[PET-OMat-S (machine-learned potential)] BaCo2Ga5 (Immm): Hill-averaged shear modulus G_H = 34.26 GPa, VRH Young's modulus = 83.59 GPa, Poisson's ratio (Voigt–Reuss–Hill average) = 0.220, longitudinal acoustic velocity (polycrystalline average) = 3.821 km/s, transverse sound velocity v_t of the polycrystalline aggregate = 2.290 km/s, Debye characteristic temperature from elastic data = 281.8 K